rhombohedral In6TeS12 (space group R-3, #148); PET-OMat-S (machine-learned potential) (remark: doubtful: it relaxed to a cell whose proportions differ from the given one's by over 8%); elastic stiffness constant C44: 11.49 GPa; Poisson's ratio ν_H in the Hill approximation: 0.308; polycrystalline longitudinal sound velocity: 3.113 km s⁻¹; speed of sound (shear waves, polycrystal): 1.641 km s⁻¹; elastic Debye temperature θ_D: 185.0 K
Ba2SrO3 (space group P-3m1); rigid-ion Morse (force field); elastic stiffness constant C44: 49.24 GPa; Poisson's ratio ν_H in the Hill approximation: 0.279; polycrystalline longitudinal sound velocity: 4.259 km s⁻¹; speed of sound (shear waves, polycrystal): 2.357 km s⁻¹; elastic Debye temperature θ_D: 290.7 K
tetragonal CaMnCoP2 (space group I-4m2, #119); PET-OMat-S (machine-learned potential); elastic stiffness constant C44: 77.43 GPa; Poisson's ratio ν_H in the Hill approximation: 0.138; polycrystalline longitudinal sound velocity: 5.888 km s⁻¹; speed of sound (shear waves, polycrystal): 3.816 km s⁻¹; elastic Debye temperature θ_D: 508.1 K
NiAs-type RhBi; PET-OMAD-S (machine-learned potential); elastic stiffness constant C44: 66.85 GPa; Poisson's ratio ν_H in the Hill approximation: 0.347; polycrystalline longitudinal sound velocity: 3.817 km s⁻¹; speed of sound (shear waves, polycrystal): 1.848 km s⁻¹; elastic Debye temperature θ_D: 225.7 K